Computed values

- ZrOTe in P4/nmm: r2SCAN+rVV10 ρ 6.53 g/cm³, ΔE vs. competing phases 21 meV per atom, atomization energy per atom 6.19 eV/atom
- Zn$_2$PbO$_4$ in Imma: DFT (r2SCAN) atomic volume 12.3 Å3/atom
- MnHfSiH(102) slab in P4/nmm: DFT (r2SCAN) work function φ 3.81 eV
- AlZr2Se6 in P1: r2SCAN+rVV10 net magnetic moment μ 0.00 Bohr magnetons per atom
- RhTi$_{10}$Sb$_5$ in I422: DFT (r2SCAN) ρ 6.84 g/cm³, ΔE vs. competing phases 8 meV per atom, atomization energy per atom 4.66 eV/atom, Fermi-level density of states 0.71 per eV per atom
- NiBTe$_3$ in I4/mmm: r2SCAN+rVV10 net magnetic moment μ 0.00 Bohr magnetons per atom
- Ga$_2$TiSc$_2$Li$_2$H$_4$ in I4/mmm: DFT (r2SCAN) net magnetic moment μ 0.00 Bohr magnetons per atom
- Sn$_2$HgCu$_2$O$_4$ in Pm: r2SCAN+rVV10 atomic volume 13.4 Å3/atom
- CBi in Fmmm: r2SCAN+rVV10 atomic volume 24.5 Å3/atom
- YMgFe2 in P63/mmc: DFT (r2SCAN) ΔH$_f$ 0.30 eV/atom
- TiC6 in R-3m, (10-17) surface: DFT (r2SCAN) work function φ 4.18 eV
- Co$_4$Cu$_3$O$_7$ in P$\bar{3}$m1: r2SCAN+U ρ 6.32 g/cm³, ΔE vs. competing phases 36 meV per atom
- ScCoCu$_2$O$_5$ in P$\bar{1}$: r2SCAN+U ΔH$_f$ -1.68 eV/atom
- Fe$_6$SrSb in C2/m: DFT (r2SCAN) maximum on-site magnetic moment 2.96 Bohr magnetons, unsigned degree of spin polarisation at E$_F$ 54 %
- Sc$_2$CuO$_4$ in P2$_1$2$_1$2$_1$: DFT (r2SCAN) maximum on-site magnetic moment 0.63 Bohr magnetons, magnetization 0.00 T, min(E$_{non}$-FM) − E$_{FM}$ -2 meV per magnetic atom
- TiMnN in P4/nmm, double counting: fixed, bands: r2scan, kelvin: 600: r2SCAN+DMFT at 600 K with a fixed double counting, paramagnetic PM-state E$_{gap}$ (DMFT) 0.0 eV, maximum persistent local magnetic moment along one axis in the paramagnetic state (DMFT) 0.88 Bohr magnetons, maximum DMFT instantaneous local moment √⟨m_z²⟩ 2.27 Bohr magnetons